DFT (r2SCAN) predicts that a Ga atom (bonded to 4 O; 2.33 Å from the defect) at interstitial H (charge -1; as a hydroxyl; nearest metals Ga at 2.3 Å, In at 2.4 Å, Ga at 2.4 Å, Ga at 2.6 Å and In at 3.0 Å) in InGaZnO4 with an amorphous structure (remark: such values missed their lab check; a learned potential made the glass; metals trap two of the electrons, and in HSE06 such forms are almost never as stable as charge +1; includes a lasting rearrangement of the glass; the sign means little, as η is near 1) has a ⁷¹Ga NMR quadrupolar coupling parameter C_Q of 25.6 MHz and a η (EFG) of 0.92. DFT (r2SCAN) predicts that a Ga atom (bonded to 4 O; 3.76 Å from the defect) at an O vacancy holding one H (charge +1; as H on metal; the missing O was bonded to 1 In, 1 Ga and 1 Zn; nearest metals In at 1.8 Å, Zn at 2.5 Å, Ga at 2.6 Å, In at 3.2 Å and Zn at 3.4 Å) in non-crystalline In–Ga–Zn oxide with [In]:[Ga]:[Zn] = 1:1:4 (remark: such values missed their lab check; a learned potential made the glass) has a ⁷¹Ga NMR quadrupolar coupling parameter C_Q of 15.8 MHz and a η (EFG) of 0.44. DFT (r2SCAN) predicts that a Ga atom (bonded to 5 O; 3.74 Å from the defect) at an O vacancy (charge 0; the missing O was bonded to 1 In and 2 Ga; nearest metals Ga at 1.3 Å, Ga at 1.6 Å, In at 2.2 Å, In at 3.4 Å and Ga at 3.4 Å) in amorphous In-Ga-Zn oxide (In:Ga:Zn = 1:4:1) (remark: such values missed their lab check; a learned potential made the glass) has a ⁷¹Ga NMR quadrupolar coupling parameter C_Q of -9.9 MHz and a η (EFG) of 0.63. HSE06 on r²SCAN geometries gives a Ga atom (bonded to 4 O at 1.80 to 1.88 Å) (the higher in coupling of 2 such) in non-crystalline In–Ga–Zn oxide with [In]:[Ga]:[Zn] = 1:3:2 (defect-free, quenched sample 4) (remark: such values missed their lab check; a learned potential made the glass) a ⁷¹Ga NMR quadrupolar coupling parameter C_Q of 17.1 MHz.